First-principles data

orthorhombic TaW2C (space group Cmmm) by DFT-PBEsol => ρ 16.61 g/cm3, mean distance to the closest neighbouring atom 2.119 angstrom, a 4.549 angstrom, unit-cell parameter b 8.287 angstrom, cell length c 2.974 angstrom, average W-site bond length (2 nearest neighbors) 2.067 angstrom